Calculated properties

According to r2SCAN+rVV10, monoclinic KNF5 [C2/m, No. 12] has a N NQCC (absolute value) of 6.58 MHz and a max. NQR freq. (N) of 4.97 MHz.

At the DFT-r2SCAN level, tetragonal Sr4CaMg [P4/mmm, No. 123] shows a Mg NQCC (absolute value) of 0.884 MHz and a max. NQR freq. (Mg) of 0.265 MHz.

At the r2SCAN+rVV10 level, Sr3In2O5Br2 [I4/mmm] shows a Br NQCC (absolute value) of 28.6 MHz and a max. NQR freq. (Br) of 14.3 MHz.

At the DFT-r2SCAN level, hexagonal Hf3Pd2Zn3 [P-62m, No. 189] shows a Pd NQCC (absolute value) of 125 MHz, a max. NQR freq. (Pd) of 37.6 MHz, an electric field gradient (EFG) Vzz at zinc nuclei of -4.02 ×10²¹ V/m², a η of the EFG at Zn of 0.74, a Zn NQCC (absolute value) of 11.9 MHz and a max. NQR freq. (Zn) of 3.27 MHz.

According to DFT-r2SCAN, La3BiSn4O14 [R-3m] has a Bi NQCC (absolute value) of 266 MHz and a max. NQR freq. (Bi) of 44.3 MHz.

At the DFT-r2SCAN level, rhombohedral LaPdAuIn [R3m, No. 160] shows a Pd NQCC (absolute value) of 197 MHz, a max. NQR freq. (Pd) of 59.0 MHz, an electric field gradient (EFG) Vzz at indium nuclei of 17.2 ×10²¹ V/m², a η of the EFG at In of 0.00, an In NQCC (absolute value) of 321 MHz and a max. NQR freq. (In) of 53.6 MHz.

According to r2SCAN+U, monoclinic Co(VO)2(PO4)2 [P2_1/c, No. 14] has a V NQCC (absolute value) of 8.44 MHz, a max. NQR freq. (V) of 1.80 MHz, an electric field gradient (EFG) Vzz at phosphorus nuclei of -1.46 ×10²¹ V/m² and a η of the EFG at P of 0.77.

At the DFT-r2SCAN level, monoclinic K2Na2Gd4Nb2O13 [C2/c, No. 15] shows a Na NQCC (absolute value) of 1.76 MHz, a max. NQR freq. (Na) of 0.891 MHz, an electric field gradient (EFG) Vzz at niobium nuclei of 8.98 ×10²¹ V/m², a η of the EFG at Nb of 0.92, a Nb NQCC (absolute value) of 69.5 MHz and a max. NQR freq. (Nb) of 10.8 MHz.

At the DFT-r2SCAN level, orthorhombic SrCa2Au4 [Immm, No. 71] shows a Ca NQCC (absolute value) of 0.575 MHz and a max. NQR freq. (Ca) of 0.117 MHz.

According to DFT-r2SCAN, monoclinic Cs2IF7 [C2/c, No. 15] has an I NQCC (absolute value) of 128 MHz and a max. NQR freq. (I) of 36.2 MHz.

At the DFT-r2SCAN level, Na2MgPdH6 [P4/mmm] shows a Mg NQCC (absolute value) of 7.97 MHz and a max. NQR freq. (Mg) of 2.39 MHz.

At the DFT-r2SCAN level, monoclinic La4CuAl [P2_1/m, No. 11] shows an Al NQCC (absolute value) of 2.45 MHz and a max. NQR freq. (Al) of 0.704 MHz.

According to DFT-r2SCAN, rhombohedral LaCoNi2 [R3m, No. 160] has a Co NQCC (absolute value) of 84.5 MHz and a max. NQR freq. (Co) of 18.1 MHz.

According to r2SCAN+U, monoclinic Ca2CrO3(PO4) [Cm, No. 8] has a Cr NQCC (absolute value) of 29.7 MHz, a max. NQR freq. (Cr) of 15.6 MHz, an electric field gradient (EFG) Vzz at phosphorus nuclei of 4.53 ×10²¹ V/m² and a η of the EFG at P of 0.12.

At the DFT-r2SCAN level, tetragonal Au2TaAl [P4mm, No. 99] shows an Al NQCC (absolute value) of 2.64 MHz and a max. NQR freq. (Al) of 0.791 MHz.

According to DFT-r2SCAN, orthorhombic Cu2BS3 [Cmc2_1, No. 36] has a B NQCC (absolute value) of 0.606 MHz and a max. NQR freq. (B) of 0.320 MHz.

At the DFT-r2SCAN level, hexagonal EuLuSi4N7 [P6_3mc, No. 186] shows a Lu NQCC (absolute value) of 207 MHz and a max. NQR freq. (Lu) of 44.4 MHz.

According to DFT-r2SCAN, orthorhombic RbMgScO3 [Cmcm, No. 63] has a Mg NQCC (absolute value) of 1.12 MHz, a max. NQR freq. (Mg) of 0.326 MHz, an electric field gradient (EFG) Vzz at scandium nuclei of 0.39 ×10²¹ V/m², a η of the EFG at Sc of 0.12, a Sc NQCC (absolute value) of 2.08 MHz and a max. NQR freq. (Sc) of 0.445 MHz.

According to DFT-r2SCAN, monoclinic RbCrUO6(NO3) [P2_1/c, No. 14] has a N NQCC (absolute value) of 0.307 MHz and a max. NQR freq. (N) of 0.240 MHz.

According to DFT-r2SCAN, NASICON-type RbZr2(PO4)3 has a Zr NQCC (absolute value) of 10.1 MHz, a max. NQR freq. (Zr) of 3.04 MHz, an electric field gradient (EFG) Vzz at phosphorus nuclei of -0.50 ×10²¹ V/m² and a η of the EFG at P of 0.78.

At the DFT-r2SCAN level, tetragonal LaNiRhAsP [P4/nmm, No. 129] shows a Ni NQCC (absolute value) of 2.14 MHz, a max. NQR freq. (Ni) of 1.07 MHz, an electric field gradient (EFG) Vzz at rhodium nuclei of -5.15 ×10²¹ V/m², a η of the EFG at Rh of 0.00, an electric field gradient (EFG) Vzz at arsenic nuclei of -12.5 ×10²¹ V/m² and a η of the EFG at As of 0.00.

According to r2SCAN+U, Ba4Nd2Cu2O9 [P-4n2] has a Cu NQCC (absolute value) of 40.6 MHz and a max. NQR freq. (Cu) of 20.3 MHz.

At the DFT-r2SCAN level, Li2PbSiSe2S2 [C2] shows a S NQCC (absolute value) of 17.0 MHz and a max. NQR freq. (S) of 8.96 MHz.

According to DFT-r2SCAN, Ca2ScIrO6 [P21/c] has a Sc NQCC (absolute value) of 3.80 MHz and a max. NQR freq. (Sc) of 0.755 MHz.

According to DFT-r2SCAN, rhombohedral Cs2Sr(TeO3)2 [R-3m, No. 166] has an O NQCC (absolute value) of 6.41 MHz and a max. NQR freq. (O) of 1.91 MHz.

According to r2SCAN+U, orthorhombic BaY2CoO5 [Pnma, No. 62] has a Co NQCC (absolute value) of 97.5 MHz and a max. NQR freq. (Co) of 20.3 MHz.

At the r2SCAN+rVV10 level, Cs6H3IBr2 [C2/m] shows a Br NQCC (absolute value) of 16.3 MHz and a max. NQR freq. (Br) of 8.18 MHz.

At the DFT-r2SCAN level, Sc3ZnAl2 [P4/mmm] shows an Al NQCC (absolute value) of 2.72 MHz and a max. NQR freq. (Al) of 0.817 MHz.

At the r2SCAN+rVV10 level, orthorhombic NaUZrSe4 [Imma, No. 74] shows a Zr NQCC (absolute value) of 10.8 MHz and a max. NQR freq. (Zr) of 2.91 MHz.

At the DFT-r2SCAN level, orthorhombic BaZnO2 [Pnma, No. 62] shows a Zn NQCC (absolute value) of 28.6 MHz and a max. NQR freq. (Zn) of 8.35 MHz.

At the r2SCAN+U+rVV10 level, bobjonesite (VO(SO4)·3H2O) shows a S NQCC (absolute value) of 2.52 MHz and a max. NQR freq. (S) of 1.35 MHz.

At the r2SCAN+rVV10 level, RuZnSb6 [C2/m] shows a Zn NQCC (absolute value) of 2.73 MHz and a max. NQR freq. (Zn) of 0.787 MHz.